1. magnesium lutetium oxide (MgLu<sub>3</sub>O) (space group Pm-3m), (111) plane strained biaxially by +1%: SCAN+rVV10 volume 20.3 Å³/atom